Compound	Symmetry	Case	expt.	Functional	Remark	Result
GeTiO3	Pm-3m	-	-	MACE-MPA-0 (machine-learned potential)	without LO-TO splitting	highest phonon wavenumber at q = 0 (without LO–TO splitting) 521 cm^-1
calcium plumbate	I4/mmm, #139	on the lattice of Ca2ZrO4	-	G0W0+BSE	-	n at 589 nm including e–h interaction 2.124
chalcopyrite cadmium germanium arsenide	-	-1.2% biaxial strain in the (100) plane	unstrained CdGeAs2 (I-42d): band gap = 0.53 eV (0 K)	B3LYP	doubtful: the gap is so narrow that the bands may be crossed or inverted	calculated direct band gap 0.131 eV
LuSF	R3̄m, #166	+1.12% shear strain between [0001] and [11-20]	-	DFT-PBEsol	-	direction-averaged hole mass mh (harmonic mean) 0.499 m₀; strain energy Es 0.201 meV atom⁻¹; τ_shear 0.326 GPa
RuCo₆Ni₂	Immm, #71	-	-	DFT (r2SCAN)	-	cell parameter a 2.485 Å; c lattice constant 10.67 Å
CuCrTe₂	R3̄m, #166	-	-	PET-OMat-S (machine-learned potential)	-	bulk modulus B0 49 GPa
SrTe3	P-421m	at 2 GPa	-	WC	-	calculated band gap 0.5 eV
Lu₂SnSe	R3̄m, #166	-	-	AM05	-	mean density of states in a window of roughly ±0.2 eV centred on EF 0.443 states/eV per atom; Fermi velocity averaged over the Fermi surface 4.366 10⁵ m/s